r2SCAN predicts that trigonal NiSb₆Ti₆ (No. 157) (NSP calculation) has a volume per atom of 20.7 A^3/atom.
r²SCAN+rVV10 gives a (310)-oriented surface of tetragonal CaO₃ (No. 113) an E_surf of 1.17 J m-2.